With scalar-relativistic PBE0, we obtain for an isolated pair of neutral Hf and Hg atoms (lowest electronic state found, relative to the separate atoms) (remark: not checked against measurements; lacks spin-orbit coupling, which matters here) an interatomic potential at 1.8 Å of 11.56 eV, an interatomic potential at 2 Å of 5.084 eV, an interatomic potential at 2.2 Å of 2.014 eV, an interatomic potential at 2.4 Å of 0.602 eV, an interatomic potential at 2.6 Å of 0.001 eV and an interatomic potential at 2.8 Å of -0.213 eV.
With RPBE//r2SCAN+rVV10, we obtain for the reaction Ta(NtBu)(NEt2)3 → Ta(NtBu)(NEt2)2* + NEt2* (dissociative adsorption) on bare TiN film surface, (100) orientation (1.16 nm² cell) (remark: r2SCAN+rVV10 missed its lab check on barriers; crowded by its periodic images) an activation barrier from the adsorbed state of 1.22 eV, a relative energy of the transition state (zero = separated reactants) of 3.67 eV, a reverse activation energy of 0.89 eV and an overall reaction barrier, maximum energy rise from any state to a subsequent state of 3.67 eV.